[r²SCAN] CoTi2S4 (Fd-3m, cubic): imaginary part of the dielectric constant due to interband transitions at 0.5 eV = 26, imaginary part of the dielectric constant due to interband transitions at 0.75 eV = 12, imaginary part of the dielectric constant due to interband transitions at 1 eV = 7.9, imaginary part of the dielectric constant due to interband transitions at 1.25 eV = 8.3, imaginary part of the dielectric constant due to interband transitions at 1.5 eV = 9.4, imaginary part of the dielectric constant due to interband transitions at 2 eV = 6.5